Simulation summary

Calculations on Be$_{Si}$ in zinc-blende SiC (net spin 1 μB at charge -1 and 0 μB at charge -2) with HISS (remark: this method missed its lab check) yield an E(2-/1-) - E$_{VBM}$ of 1.58 eV and an E$_{CBM}$ - E(2-/1-) of 1.17 eV. Experiment gives SiC (6H, P63mc) a defect level above the valence band of 0.6 eV (for Be, acceptor, second of two levels, p-type, Hall effect). Experiment gives SiC (phase not stated) a defect level above the valence band of 0.6 eV (for Be, Hall mobility, acceptor, one of two levels of double acceptor, simplified analysis, Hall measurements).